Q: What does r2SCAN ΔSCF on r2SCAN+rVV10 geometries give for an In atom (in CH3In; bonded to C, and to 3 O of the surface) of reacted InMe3 (split into CH3In (on O) and 2 × CH3 (on Al)) on clean α-Al2O3(0001) slab (adsorbate coverage of 0.73 per nm²) (remark: its lab check passed, but had no case like this; its calibration, in a metal, may not carry over; other products may be lower)?
A: The core-level In 3d5/2 binding energy (from the vacuum level of the adsorbate-free surface, calibrated to one measured line) is 450.29 eV.

Task: estimate the rev-vdW-DF2 result for an atomic N adlayer on Si-terminated HfSi(210) (b < c < a) (surface cell area 1.07 nm²) (remark: not checked against measurements; the surface itself rearranges; at best metastable in rev-vdW-DF2; lies above a mixture of thinner and denser layers in rev-vdW-DF2).
Answer: mean formation energy per adsorbate (12.2 per nm², against N2(g)) -1.06 eV and mean formation energy per adsorbate (13.1 per nm², against N2(g)) -1.11 eV

Q: What does dielectric-dependent range-separated hybrid r2SCAN give for free-standing GaS monolayer with an O adatom (remark: the defect holds the carrier little better than the perfect sheet does; the same atoms are lower as another defect; such values missed their lab check)?
A: The transition level above valence band (+1/0) is -0.14 eV, the transition level below conduction band (+1/0) is 4.44 eV, the transition level relative to the vacuum level (+1/0) is -7.48 eV, the transition level above valence band (-1/-2) is 4.29 eV, the transition level below conduction band (-1/-2) is 0.00 eV and the transition level relative to the vacuum level (-1/-2) is -3.04 eV.

Q: What does r2SCAN on r2SCAN+rVV10 geometries give for an F atom (in F5Mo; bonded to Mo, and to Rh of the surface; F-Mo 1.94 Å, F-surface Rh 2.27 Å; one of 2 alike) of the adsorbed product of the step MoF6 → MoF5* + F* on bare Rh(111) (coverage 1.01 per nm²) (remark: the product may have lower forms)?
A: The Bader charge of F (ground state) is -0.62 e, the Bader charge of F (with the core hole, counting its charge) is -0.02 e and the adsorbate's gain of Bader electrons with the core hole (which overstates the charge transfer) is 0.67.

Task: estimate the r2SCAN-D4//ωB97X-D3(BJ) result for the gas-phase dissociative electron attachment e⁻ + GaMe3(SMe2) → GaMe3⁻ + Me2S (remark: not checked against measurements).
Answer: thermochemical threshold energy at 0 K 0.64 eV

Task: estimate the transition-state theory on HSE06-D3(BJ)//r2SCAN+rVV10 result for the reaction O-[C3H9Si]* + Hf(MeCp)2Me2 → O-Hf(MeCp)2Me* + [C3H9Si]Me (Hf(MeCp)2Me2 = dimethylbis(methylcyclopentadienyl)hafnium) at a full inhibitor layer of (dimethylamino)trimethylsilane (bound by SiMe3(NMe2) + H* → SiC3H9* + C2H7N; 2.8 per nm²), less one molecule per cell, on amorphous SiO2 with 4.1×10¹⁴ OH/cm² (1.45 nm² periodic slab, gas held at 10 Pa) (remark: not checked against measurements; a higher saddle may lie on the way; from a constrained structure, not a true saddle; one patch of a glass that a learned potential made; the slab has a lower form; with estimated vibrations).
Answer: log10 of the rate constant of the reaction from the adsorbed state in s⁻¹ (250 °C) -21.6

Task: estimate the ωB97M-V/SMD//B3LYP-D4 result for the aqueous cleavage of the Si-O bond of Si((CH2)3NH2)(OH)2-OSiH3 (a cluster model of a low-k film or a silane's monolayer) by HF2⁻ (plus 3 explicit H2O, etchant conc. 1 M, proceeding associatively) (remark: this method missed its lab check).
Answer: Gibbs energy of the reactant complex relative to the separated reactants (25 °C) -8.6 kJ/mol, Gibbs energy of the first transition state relative to the separated reactants (Si-F forms, 25 °C) 26.3 kJ/mol, Gibbs energy of the intermediate relative to the separated reactants (adduct, 25 °C) 13.6 kJ/mol, Gibbs energy of the second transition state relative to the separated reactants (Si-O breaks, 25 °C) 43.0 kJ/mol and Gibbs energy of the product complex relative to the separated reactants (25 °C) 12.0 kJ/mol

Task: estimate the ωB97M-V//ωB97X-D3(BJ) result for the reactant complex of the gas-phase reaction MoCl5 + Si(O)(OSiH3)2 → Mo(OSiCl(OSiH3)2)Cl4 (doublet; second reactant: a molecular model of a silanone, which is an Si=O; surface modeled: silica) (remark: not checked against measurements).
Answer: enthalpy at 298 K relative to the separated reactants -50.6 kJ/mol

Task: estimate the r2SCAN-D4//ωB97X-D3(BJ) result for the gas-phase dissociative ionization e⁻ + AlMe2(NH2) → AlMe2⁺ + NH2 + 2 e⁻ (remark: not checked against measurements).
Answer: thermochemical threshold energy at 0 K 10.70 eV

Task: estimate the ωB97M-V//ωB97X-D3(BJ) result for gas-phase fragmentation of the WO2H2⁻ anion to W(O)H2⁻ and atomic oxygen (remark: not checked against measurements; a ground state's spin is unsure).
Answer: dissociation energy at 0 K 8.08 eV

Task: estimate the ωB97M-V//ωB97X-D3(BJ) result for gaseous CrOF4 (name: tetrafluorooxochromium) (remark: not checked against measurements).
Answer: vertical electron affinity 5.38 eV, adiabatic electron affinity 5.75 eV and anion vertical detachment energy 6.12 eV

Q: What does CCSD(T)//PBE0-D3(BJ) give for the gas-phase reaction Hf(OMe)3(OiPr) → HfH(OMe)3 + Me2CO (remark: not checked against measurements)?
A: The reaction enthalpy at 298 K is 221.4 kJ/mol.

Task: estimate the HSE06 on r2SCAN geometries result for an O atom (bonded to 2 In and 1 Zn; 1.74 Å from the defect) at interstitial H (charge +1; as a hydroxyl; nearest metals Zn at 2.5 Å, In at 2.6 Å, Zn at 2.6 Å, In at 2.8 Å and In at 3.0 Å) in amorphous InGaZnO4 of low density (4.75 g/cm³) (remark: such values missed their lab check; a learned potential made the glass).
Answer: quadrupole coupling C_Q of ¹⁷O -2.03 MHz

Q: What does a mean-field microkinetic model on r2SCAN+rVV10//rev-vdW-DF2 (worse than guessing on published processes) give for Mo deposition on the (110) face of Mo via thermal ALD half-cycles of Mo(acac)3 and Zn(C2H5)2 (doses: 10 Pa for 2 s then 100 Pa for 10 s, with 5 s purges, acac: acetylacetonate) (remark: this model missed its lab check; the precursor already loosens a ligand as it lands; the model has no sink for the precursor's carbon, so any that stays limits growth; no growth of Mo, with solid C favoured; that may be false, as this functional puts deposition too far uphill; the outcome rests on a by-product's vapour pressure, which is very unsure)?
A: The net Mo growth per cycle (200 °C) is 0.00 atoms/nm².

Q: What does PBEsol ΔSCF on r2SCAN+rVV10 geometries give for a surface Al atom (bonded to F and 3 N; 1.7 Å below the adsorbate-free surface's top heavy atom; one of 3 alike) beside reacted AlCl3 (split into AlCl2 (on Al and F) and Cl (on Al)) on AlN(0001) with 0.75 F per top-layer Al atom (adsorbate coverage of 1.00 per nm²) (remark: its lab check passed, but had no case like this; the slab has an unscreened polarization field; the slab's own field lowers the top's lines by roughly 0.55 eV against the substrate's; other products may be lower)?
A: The core-level Al 2p3/2 binding-energy shift (relative to the substrate's own line) is -0.37 eV.

Q: What does HSE06-D3(BJ)//r2SCAN+rVV10 with a CCSD(T) cluster correction give for the reaction GeH4(g) + Cl* → GeH3* + HCl(g) (exchange with a surface group; the two bonds swap partners) at a surface Si atom on Cl-covered Si(111) (1.15 nm² cell) (remark: not checked against measurements)?
A: The activation barrier (from the adsorbed state) is 3.44 eV, the transition-state energy (relative to the separated reactants) is 3.28 eV, the reverse barrier (from the adsorbed products) is 3.01 eV and the overall barrier (largest rise from any state to a later one, desorption included) is 3.44 eV.